r2SCAN gives the head-to-tail 90° domain wall on (101) in polar orthorhombic (Pca21) HfO2 (a twin that exchanges a and c, by the operation (c,-b,a)) (remark: not checked against measurements) a wall energy of 635.4 mJ/m², a barrier for the whole wall to move one step (with oxygen staying in its cation tetrahedron) of 82.3 mJ/m² and a change in polarization across the wall (with oxygen staying in its cation tetrahedron) of 72.3 μC/cm².